First-principles data

[r²SCAN] Ba2Ta2TeO10 [Pbca], at 600 K: lattice thermal conductivity κL = 1.4 W/mK, κL (isotopically pure) = 1.4 W/mK, lattice thermal conductivity including grain-boundary scattering (100 nm grains) = 1.3 W/mK, phonon thermal diffusivity Dph = 0.56 mm²/s, constant-volume volumetric heat capacity ρc_v = 2.53 MJ/(m³ K), heat-capacity-weighted relative anharmonic linewidth (% of phonon frequency) = 3.9
[r²SCAN] cubic IrPSr [P213]: rms atomic displacement of strontium per Cartesian direction at 298 K = 0.092 Å, rms atomic displacement of iridium per Cartesian direction at 298 K = 0.078 Å, rms atomic displacement of phosphorus per Cartesian direction at 298 K = 0.085 Å